Simulation summary

| formula | space group | system | functional | remark | magnetic moment per atom [μB per atom] |
|---|---|---|---|---|---|
| Sr3HfFe2O9 | P-3m1, #164 | - | r2SCAN | - | 0.53 |
| La3CrAl3Ge2 | P-62m, #189 | (10-10) facet, 6.2 Å slab | r2SCAN+rVV10 | - | 0.47 |
| MnNiSTe | R3m, #160 | sheet, N = 3 layers | LDA | - | 0.83 |
| dicobalt silicide (Co2Si) | Pnma, #62 | (110) facet, 8.8 Å slab | r2SCAN | - | 0.73 |
| In2TiFCl4 | P4/mmm, #123 | - | mBEEF | - | 0.12 |
| HfVS2Te2 | - | sheet | r2SCAN | - | 0.21 |
| Pb2RuBiO6 | - | (001) film, around 8 Å in thickness, indices relative to the ordered structure's axes, outermost Pb exchanged for Ba | PBEsol | - | 0.30 |
| Ir2CoAl | P3m1 | (11-20) surface, 8.1 Å film | r2SCAN | - | 0.52 |
| CuC4N2H4Cl2 | C2/m, #12 | - | HISS | - | 0.08 |
| IrCoGa2 | P4/mmm, #123 | (110) facet, 4.2 Å slab | r2SCAN+rVV10 | - | 0.36 |
| CrTaC2 | P4/mmm, #123 | (110) facet, 6.5 Å slab | PBEsol | doubtful | 0.40 |
| U3ReO12 | Im-3m, #229 | - | r2SCAN | - | 0.06 |
| Mn2CuCoSe4 | P-42m | - | r2SCAN | - | 1.25 |
| HfTaNb2Ni4Si8 | I4mm, #107 | - | LDA | - | 0.00 |
| FeCoPt2 | Cm, #8 | (010) facet, 4.0 Å slab | HSE06 | - | 1.68 |
| Ba3LaRuZnO8 | Amm2, #38 | - | r2SCAN | - | 0.21 |